First-principles data

HSE06 on r²SCAN geometries run on added Sc atom in hydrogenated amorphous silicon carbide with 42% H (SiC:H), E_F at midgap (remark: not checked against measurements; the glass is a bond-switching model; no lower charge was tried; charge or spin leaves the guest in some cells) finished: lowest-energy charge state = 0.00 e
DD-PBE0 on r²SCAN geometries run on interstitial In in amorphous HfO₂, E_F at midgap (remark: not checked against measurements; a learned potential made the glass) finished: lowest-energy charge state = 3 e
PBEsol on r²SCAN geometries run on an extra W atom in borosilicate glass with four B to 15 Si, Fermi level at mid-gap (remark: not checked against measurements; the glass is a bond-switching model; no lower charge was tried) finished: lowest-energy charge state = 0.00 e
HSE06 on r²SCAN geometries run on silicon carbide in F4̄3m, no. 216, magnesium on the silicon site at the undissociated screw dislocation, Burgers vector 1/2⟨110⟩, line along ⟨110⟩, core structure: glide set, reconstructed with a double period, one defect per 12.3 Å of line (remark: not checked against measurements) finished: equilibrium charge state q at the dislocation core for E_F = E_VBM + E_g/2 = 0.00 e, thermodynamically stable defect charge state in bulk, midgap Fermi level = -1 e, 0/-1 charge-state transition energy at the dislocation core, referenced to the bulk valence band edge = 1.18 eV, -1/-2 charge-state transition energy at the dislocation core, referenced to the bulk valence band edge = 1.93 eV, ε(+1/0) − E_VBM in the bulk = 0.48 eV, ε(0/-1) − E_VBM in the bulk = 0.80 eV
r²SCAN+rVV10 on r²SCAN geometries run on interstitial Ni in amorphous In₂O₃, E_F at midgap (remark: not checked against measurements; a learned potential made the glass) finished: lowest-energy charge state = 3 e
PBEsol on r²SCAN geometries run on Nb dissolved interstitially in amorphous silicon nitride SiN:H with 20% H, E_F at midgap (remark: not checked against measurements; the glass is a bond-switching model; no lower charge was tried) finished: lowest-energy charge state = 0.00 e
r²SCAN+rVV10 on r²SCAN geometries run on interstitial Na in amorphous HfO₂, E_F at midgap (remark: not checked against measurements; a learned potential made the glass) finished: lowest-energy charge state = 1 e
HSE06 on r²SCAN geometries run on boron arsenide in F4̄3m, no. 216, Be interstitial at the As-core 30° Shockley partial dislocation, Burgers vector 1/6⟨112⟩, line along ⟨110⟩, glide plane (111), core structure: glide set, with its core atoms paired along the line, one defect per 13.5 Å of line (remark: not checked against measurements) finished: equilibrium charge state q at the dislocation core for E_F = E_VBM + E_g/2 = 0.00 e, thermodynamically stable defect charge state in bulk, midgap Fermi level = 2 e, 0/-2 charge-state transition energy at the dislocation core, referenced to the bulk valence band edge = 1.03 eV, ε(+2/+1) − E_VBM in the bulk = 1.26 eV, ε(+1/0) − E_VBM in the bulk = 1.63 eV